- clean TiN(100), reaction InMe3 → InMe2* + Me* (InMe3 = trimethylindium) at a full inhibitor layer of aniline (bound by aniline → C6H6N* + ½ H2; 4.5 per nm²), less one molecule per cell,, 1.78 nm² cell: r²SCAN+rVV10 (remark: not checked against measurements; its electronic state is in doubt) transition-state energy (relative to the separated reactants) -0.09 eV, activation barrier (from the adsorbed state) 0.92 eV, shift of the transition-state energy by the inhibitor (inhibited less uninhibited surface, each at its best site) 0.75 eV